Computed values

GaAl3N2Bi2 (Cmm2) by MACE-MPA-0 (machine-learned potential) (remark: doubtful: it relaxed to a cell whose proportions differ from the given one's by over 8%) => volume 20.0 A^3/atom
WSn3S3Se5 (P3m1) by rSCAN (remark: doubtful: it includes the strain energy of another functional's geometry) => formation enthalpy -0.36 eV/atom
BaSrCaB2O6 (Cm) by r²SCAN+D3(BJ) (remark: without LO-TO splitting) => ω_max(Γ) 1258 cm^-1
Ba2Sc2P2N (I4/mmm) by PBEsol (remark: without LO-TO splitting) => ω_max(Γ) 472 cm^-1
CrCu3Te3Se (R3m) by HSE06 => average DOS within approximately ±0.4 eV of the Fermi level 0.386 states/eV per atom, DOS spin polarization near EF 31.22 %, maximum atom-resolved spin moment 2.905 μB, ΔE_mix vs. P-43m CrCu3Se4 and P-43m CrCu3Te4 1.799 meV per atom
Ni-Zn-Al compound Ni4Zn3Al (I4/mmm) by SevenNet-l3i5 (machine-learned potential) => GH 37.06 GPa, isotropic Young's modulus in the Voigt–Reuss–Hill (VRH) scheme 103.0 GPa, elastic constant C11 215.8 GPa, elastic constant C12 108.0 GPa, elastic constant C13 150.3 GPa, elastic constant C33 157.9 GPa
CdPbGeO4 (Pmc2_1), +1.6% biaxial strain in the (100) plane by HSE06 => volume 14.3 A^3/atom
CaZn3O4 (calcium zinc oxide) (P-43m) by rigid-ion Morse (force field) => compression modulus 124 GPa